Calculated properties

[DFT (PBEsol)] Fe3Mn3Pt2Ni2 (Pm): average distance from the Mn site to its first coordination shell = 2.616 Å
[WC] B2 VRu, initial structure: P4/mmm: mean density of states in a window of roughly ±0.2 eV centred on E_F = 1.673 states/eV per atom, average Fermi velocity = 2.996 10⁵ m/s
[SevenNet-0 (machine-learned potential)] RbAuF6 (R-3): lowest zone-center optical phonon frequency (negative if imaginary) = 62.05 cm⁻¹
[DFT (PBEsol)] SrMg2NiF8 (P2/m), spin spiral with a rotation angle of 120°: ⟨d_NN⟩ = 2.033 Å
[HSE06 hybrid DFT] CrVNbN3 (I4mm) (remark: doubtful): mean density of states in a window of roughly ±0.2 eV centred on E_F = 0.234 states/eV per atom, spin polarisation of the electronic states near the Fermi level = 15.62 %, maximum site-projected spin moment = 2.894 μ_B
[DFT (PBEsol)] IrCo5Ni (I4mm): unit cell dimension a = 2.537 Å, lattice parameter c = 24.02 Å, crystallographic density D_x = 11.72 g/cm3, ⟨d_NN⟩ = 2.453 Å
[r2SCAN meta-GGA] NiAu2CuSn4 (C2/m): formation energy = -0.1 eV/atom
[GFN1-xTB (tight binding)] GeC (P3m1) (remark: without LO-TO splitting): maximum zone-center phonon frequency (no LO-TO splitting) = 679 cm⁻¹
[MACE-MPA-0 (machine-learned potential)] ScCuS2O8 (C2/m) (remark: doubtful: it relaxed to a cell whose proportions differ from the given one's by over 8%; without LO-TO splitting): maximum zone-center phonon frequency (no LO-TO splitting) = 1144 cm⁻¹
[HSE06 hybrid DFT] AuAsSe4 (C2/c): average distance from the Se site to its first coordination shell = 2.358 Å
[SCAN+rVV10] Sc2PdSb3 (P-4m2), (001)-plane biaxial strain: +0.75%: calculated electronic band gap = 0.0 eV
[r2SCAN meta-GGA] TiAsO4F (C2/m), lattice parameters set to HfAsO4F values (remark: doubtful): electron band mass = 4.38 m0
[rMS-RPBEl] CoIrNi2Cu2 (C2/m): magnetic moment = 0.5 Bohr magnetons per atom
[AM05+SOC] CuSiO3 (Pmma) (remark: not the ground state): magnetic moment = 0.2 Bohr magnetons per atom
[MACE-MPA-0 (machine-learned potential)] HfZrNiCo (F-43m): formation energy = -0.4 eV/atom
[HLE17] C14H14B2N2O12Pt (P-1), external pressure of 1.5 GPa: calculated electronic band gap = 2.1 eV